Simulation summary

silicon dangling bond back-bonded to three N atoms with an F atom added, near the interface of Si₃N₄ on the polar faces of Al₀.₂₅Ga₀.₇₅N, 1.0 Å into the amorphous Si3N4 from interface 2, the N face, (000-1), of Al0.25Ga0.75N against Si3N4 by HSE06 (remark: one site in one model; the site was built around H, so may be tight; a lower structure may be missing; not checked against measurements) => passivation energy referenced to molecular F₂ (negative = exothermic, EF at mid-gap of Al₀.₂₅Ga₀.₇₅N) -4.44 eV, HF-based passivation reaction energy with 1/2 H₂ by-product (negative if exothermic), Fermi energy at mid-gap of Al₀.₂₅Ga₀.₇₅N -1.53 eV
an N dangling bond (backed by two Si) with added F near the interface of nitrided SiO2 on Si0.75Ge0.25(110) strained to Si, 0.2 Å into the Si0.75Ge0.25 from interface 2 by HSE06 (remark: one site in one model; the defect moves or rebonds away from this site; the site was built around H, so may be tight; a lower structure may be missing; not checked against measurements) => passivation energy referenced to molecular F₂ (negative = exothermic, EF at mid-gap of Si₀.₇₅Ge₀.₂₅) -0.25 eV, HF-based passivation reaction energy with 1/2 H₂ by-product (negative if exothermic), Fermi energy at mid-gap of Si₀.₇₅Ge₀.₂₅ 2.66 eV
(V_O + F) complex near the SiO₂/4H-SiC interface, polar faces, 2.6 Å into the amorphous SiO2 from interface 1, the Si face, (0001), of 4H-SiC against SiO2 by r2SCAN (remark: one site in one model; the passivant doesn't stay bonded at the defect; a nearby site is lower; a lower state of another sort isn't counted; not checked against measurements) => passivation energy E_pass vs. F₂ molecules at EF = Ev + Eg/2 of 4H-SiC (exothermic if negative) -4.32 eV, passivation reaction energy (negative if exothermic) from HF, releasing 1/2 H₂, Fermi level at mid-gap of 4H-SiC -1.51 eV
V_S–F complex near the a-HfO₂/1L-WS₂ interface, 1.5 Å into the monolayer WS2 from interface 1 by HSE06+D3(BJ) (remark: one site in one model; not checked against measurements) => E_pass with F₂ molecules, EF at midgap of monolayer WS₂, negative means exothermic -3.38 eV, passivation reaction energy (negative if exothermic) from HF, releasing 1/2 H2 (Fermi level at mid-gap of monolayer WS2) -0.48 eV
O vacancy with added F near the interface of orthorhombic HfO₂(100) on amorphous SiO₂, 0.7 Å into the orthorhombic HfO2 from interface 1 by r2SCAN (remark: one site in one model; a lower state of another sort isn't counted; not checked against measurements) => passivation reaction energy (negative if exothermic) exchanging atoms with F₂ molecules, Fermi level at mid-gap of orthorhombic HfO₂ -5.23 eV, passivation reaction energy (negative if exothermic) from HF, releasing 1/2 H2 (Fermi level at mid-gap of orthorhombic HfO2) -2.42 eV
an O vacancy with added F near the interface of Al-doped HfO2/SiO2 on Si(001), 0.5 Å into the amorphous SiO2 from interface 2, the first interface of SiO2 with HfO2 by r2SCAN (remark: one site in one model; the passivant doesn't stay bonded at the defect; not checked against measurements) => passivation energy relative to F₂ molecules (negative if exothermic) with the Fermi level at Si midgap -4.61 eV, E(products) − E(reactants) for passivation by HF yielding 1/2 H₂, with εF at silicon midgap -1.79 eV
oxygen-vacancy–fluorine complex near the interface of SiO₂-capped polar GaN, 1.2 Å into the amorphous SiO2 from interface 1, the Ga face, (0001), of GaN against SiO2 by r2SCAN (remark: one site in one model; not checked against measurements) => passivation energy referenced to molecular F₂ (negative = exothermic, EF at mid-gap of GaN) -5.08 eV, HF-based passivation reaction energy with 1/2 H₂ by-product (negative if exothermic), Fermi energy at mid-gap of GaN -2.27 eV
an O vacancy with added F near the interface of amorphous Hf0.5Zr0.5O2 on amorphous SiO2, 0.3 Å into the amorphous Hf0.5Zr0.5O2 from interface 1 by r2SCAN (remark: one site in one model; a lower structure may be missing; not checked against measurements) => reaction energy for defect passivation using F₂ molecules as source or sink of atoms, Fermi level at the middle of the amorphous Hf₀.₅Zr₀.₅O₂ band gap (exothermic negative) -5.13 eV, passivation reaction energy with HF as source and 1/2 H₂ as by-product, EF at mid-gap of amorphous Hf₀.₅Zr₀.₅O₂ (negative if exothermic) -2.32 eV